Computed values

At the MACE-MPA-0 (machine-learned potential) level, tetragonal AlBSb2 (space group P-4m2) (remark: doubtful: the cell and its end members may not have kept one structure) shows a ΔE_mix vs. F-43m BSb and F-43m AlSb of 131.2 meV per atom.